Task: estimate the HSE06 (partly with r²SCAN force constants) + T-matrix and Boltzmann transport result for Cd on In's site in bixbyite In2O3 (Ia-3) (C2-symmetric In site, charge -1, no free-carrier scattering) (remark: the same calculation in r2SCAN missed its lab check on dopants that give free carriers; the defect's scattering is probably a little low).
Answer: critical defect concentration for a 10% drop in κ_L at 300 K 3.6e+20 per cm³